* the reaction Al(CH3)F2* → Al(CH3)F* + F* on Al-terminated Ni2Al3(10-11): r2SCAN+rVV10//rev-vdW-DF2 (remark: this method puts whole depositions too far uphill) reaction energy E$_{rxn}$, non-interacting separate adsorbates 0.40 eV
* dissociation of adsorbed HfH(NH)Cl into adsorbed HfH(NH) and Cl on the Hf/N-terminated HfN(100) surface: optB88-vdW//rev-vdW-DF2 (remark: this method puts whole depositions too far uphill) reaction energy E$_{rxn}$, non-interacting separate adsorbates 0.48 eV
* Ge(100)-(2×1), with one Cl on each dimer atom, etch step (*Ge)2(*GeCl)GeCl + F(g) → (*Ge)2GeClF + *GeCl• (F• breaking the Ge-Ge dimer bond), 1.28 nm² cell: HSE06-D3(BJ)//r2SCAN+rVV10 (remark: not checked against measurements) ΔE$_{rxn}$ (separated reactants → product) -2.79 eV, E$_{rxn}$ at the lowest-energy site found, separated reactants → product -3.05 eV
* reaction Rh(EtCp)(chd)* + O* → Rh(EtCp)* + cyclo[CH(O)CHCH2CH2CHCH]* on Rh(100), chd: 1,3-cyclohexadiene: optB88-vdW//rev-vdW-DF2 (remark: this method puts whole depositions too far uphill) reaction energy E$_{rxn}$, non-interacting separate adsorbates -2.10 eV
* clean In$_{0.5}$Ga$_{0.5}$As(110) surface, etch step (*As)2(*AsBr)InBr → the surface without it + InBr(g) (InBr leaving; once the site has reacted with 1 Br2), 1.46 nm² cell: rev-vdW-DF2//r2SCAN+rVV10 (remark: not checked against measurements; it's only for a move to another site; the alloy is an ordered stand-in) ΔE to the adsorbed final state, prior to desorption 1.02 eV
* splitting of surface-bound CoCl$_2$ into surface-bound CoCl and Cl on the Co/Si-terminated (100) face of CoSi already carrying 3.4 N(CH$_3$)$_2$ adsorbates per square nanometer, 1.17 nm² cell: optB88-vdW//rev-vdW-DF2 (remark: this method puts whole depositions too far uphill) reaction energy E$_{rxn}$, non-interacting separate adsorbates -0.68 eV
* the reaction Ru(C2H4)F4* → RuF4* + C2H4* on Al/Ru-terminated RuAl(110): optB88-vdW//rev-vdW-DF2 (remark: this method puts whole depositions too far uphill) reaction energy E$_{rxn}$, non-interacting separate adsorbates -0.41 eV
* vitreous GeS$_2$, reaction S-S + NH3 → S-NH2 + H-S of one molecule with one S-S bond, at one 2.02 Å bond picked as typical, with the attacked S bonded to 1 S and 1 Ge, and the leaving S to 1 S and 1 Ge at an angle of 105° to the bond: rev-vdW-DF2 on r2SCAN+rVV10 geometries (remark: the same calculation in r2SCAN+rVV10 missed its lab check on reaction energies; a learned potential made the glass) Δ$_r$E relative to the infinitely separated molecule and glass, negative if exoergic 0.37 eV